Computed values

CoRh7Ru6 (P3m1) by MACE-MPA-0 (machine-learned potential) => minimum optical phonon frequency ω_min at the Γ point (imaginary modes negative) 34.14 1/cm
alpha-quartz SiO2 (P3121) by BKS (force field) => minimum optical phonon frequency ω_min at the Γ point (imaginary modes negative) 169.8 1/cm
ordered CdS0.5Se0.5 (R3m), +1.5% biaxial (0001) strain at constant perpendicular cell length by Stillinger-Weber (force field) => minimum optical phonon frequency ω_min at the Γ point (imaginary modes negative) 83.73 1/cm
Ba2CaWO6 (I4/m) by GGA-PBE => minimum optical phonon frequency ω_min at the Γ point (imaginary modes negative) 23.37 1/cm, mean electronic dielectric constant ε_∞ 4.472, directionally averaged long-wavelength refractive index 2.115, extraordinary minus ordinary refractive index 0.016
PbMgS2 (Pmmn) by GGA-PBEsol => minimum optical phonon frequency ω_min at the Γ point (imaginary modes negative) -75.53 1/cm, mean electronic dielectric constant ε_∞ 9.608, directionally averaged long-wavelength refractive index 3.100
TaWS2Se2 (P-6m2) by PBE+D3(BJ) => minimum optical phonon frequency ω_min at the Γ point (imaginary modes negative) 24.03 1/cm
MnPt2Se3 (P-3m1) by PET-OMat-S (machine-learned potential) => minimum optical phonon frequency ω_min at the Γ point (imaginary modes negative) 43.63 1/cm
monoclinic aluminum niobate (C2/m), biaxial ε_∥ = -4.5%, (001) plane by GGA-PBE => minimum optical phonon frequency ω_min at the Γ point (imaginary modes negative) 132.2 1/cm
NbAs (I41md), on the lattice of NbP by GGA-PBE => minimum optical phonon frequency ω_min at the Γ point (imaginary modes negative) 159.7 1/cm
ordered Ba0.5Sr0.5ZrO3 (Imm2) by MACE-MPA-0 (machine-learned potential) => minimum optical phonon frequency ω_min at the Γ point (imaginary modes negative) -35.28 1/cm
Co3Pd2RuSi3 (Amm2) by PET-OMat-S (machine-learned potential) => minimum optical phonon frequency ω_min at the Γ point (imaginary modes negative) 100.8 1/cm
gadolinium oxyselenide (Gd2O2Se) (P-3m1) by SevenNet-l3i5+D3(BJ) (machine-learned potential) => minimum optical phonon frequency ω_min at the Γ point (imaginary modes negative) 95.74 1/cm